First-principles data

Compound; Symmetry; Functional; Small-sphere absorption in water over the 400–700 nm range [μm²/μm³]; Small-sphere absorption in water over the 700–1350 nm range [μm²/μm³]
orthorhombic Hf2ZnAl; Amm2; r2SCAN; 18; 6.9
monoclinic Ba2GeBiAs; P21/m; r²SCAN+rVV10; 12; 5.2
cubic Tb3Al; Pm-3m; r2SCAN; 21; 3.5
cubic ordered InSb0.125As0.875; F-43m; r²SCAN+rVV10; 8.3; 1.4
orthorhombic Zr2PdZn3; Fmmm; r2SCAN; 14; 4.1
orthorhombic Ca2Pt5Au5; Pmmm; r2SCAN; 17; 4.4
orthorhombic CaRh6Sn6; Immm; r2SCAN; 16; 3.3
tetragonal Ba2Au3SnGe4; P-4m2; r2SCAN; 16; 5.9